Calculated properties

Q: What does r²SCAN give for a monoclinic GaGe2Na5(001) slab in P21/m, monoclinic (film 8.1 angstroms in thickness)?
A: The theoretical band-gap energy is 0.56 eV.

Task: estimate the HSE result for a monoclinic GeNi2V(010) slab in P21/m, monoclinic (film 3.8 angstroms in thickness).
Answer: theoretical band-gap energy 0.00 eV